Calculated properties

HgCdO2 (R-3m) / r²SCAN+SOC (remark: The undoped crystal's own electrons and holes change the coefficient by 10 μV/K or more up to 10¹⁹ per cm³ at 900 K, and the second set's often at heavier doping and lower temperature too. Those values hang on the gap, and on giving electrons and holes the same relaxation time. r2SCAN usually makes a gap too narrow. HSE06 gives these bands a gap of 1.96 eV) / Seebeck coefficient Sa of the undoped material at 600 K -374 uV/K / Seebeck coefficient Sa of the undoped material at 900 K -228 uV/K / thermoelectric power of the undoped crystal parallel to the c axis at 600 K -406 uV/K / thermoelectric power of the undoped crystal parallel to the c axis at 900 K -258 uV/K
AgMgZnF6 (C2/c), at a temperature of 300 K / r2SCAN meta-GGA / cubic anharmonic force as a percentage of the harmonic force at classical thermal displacements 23 / % of heat-carrying phonon scattering from 4ph processes 8 / coherence contribution to lattice thermal conductivity in percent 15